HSE06@PBE run on Li3As in P63/mmc finished: calculated band gap = 1.20 eV
r²SCAN+rVV10 run on NaCl-type KH finished: directional harmonic mean hole mass ⟨1/mh*⟩⁻¹ = 1.240 mₑ
DFT (PBEsol) run on MgCdSe2 in R3m finished: mean atomic volume = 27.2 Å³ per atom
DFT (PBE) run on BeCdSSe in P3m1 finished: lowest zone-centre optic mode frequency (negative when imaginary) = 76.92 cm^-1
DFT (PBEsol) run on WNbGe4 in P4/mmm, keeping the VWGe4 lattice finished: intrinsic resistivity at 300 K = 15.2 μΩ-cm
WC run on β-Li3N, -3% uniaxial strain parallel to [1-100] finished: calculated band gap = 1.20 eV; vs experiment: unstrained Li3N (P6/mmm): band gap 2.2 eV (300 K)
CHGNet 0.3.0 (machine-learned potential) run on ZrS in P4/nmm finished: GH = 21.81 GPa, polycrystalline Young's modulus (Hill) = 58.44 GPa, elastic constant C11 = 107.1 GPa, elastic constant C12 = 74.56 GPa, elastic constant C13 = 37.12 GPa, elastic constant C33 = 68.68 GPa
DFT (PBEsol) run on ZnSe, [111] axis strained by +2%, remaining dimensions unchanged finished: elastic strain energy = 2.530 meV per atom
DFT (PBE) run on AlB2-type TiB2, -1% biaxial strain parallel to (0001) finished: product of resistivity and electron mean free path along the c direction = 26.10 10⁻¹⁶ Ω m², elastic strain energy = 3.730 meV per atom, mean in-plane stress (negative in compression) = -6.974 GPa
DFT (PBEsol) run on rutile MgF2 in P42/mnm finished: B0 = 101 GPa; vs experiment: bulk modulus 101.32 GPa (tetragonal)
DFT (r2SCAN) run on AlBP2 in P3m1, -0.5% biaxial strain parallel to (11-20) finished: directional harmonic mean hole mass ⟨1/mh*⟩⁻¹ = 0.414 mₑ
DFT (PBEsol) run on MoTaN2 in P-6m2 (remark: without LO-TO splitting) finished: ω_max(Γ) = 587 cm^-1
revPBE run on Ga2Sr in P6/mmm finished: calculated band gap = 0.00 eV
DFT (PBEsol) run on Cr3Si-type Nb3Sb, -3.6% uniaxial strain parallel to [001] finished: elastic strain energy = 21.76 meV per atom, applied uniaxial stress (σ > 0 for tension) = -11.29 GPa
HSE06@PBE run on antifluorite Na2Se in Fm-3m, +3% biaxial strain in the (001) plane, other dimensions held finished: calculated smallest valence-to-conduction band gap at the same k-point = 2.713 eV
DFT (PBEsol) run on YC6 in Pm-3m, keeping the YB6 lattice finished: density of states within about 0.2 eV of the Fermi energy = 0.303 states/eV per atom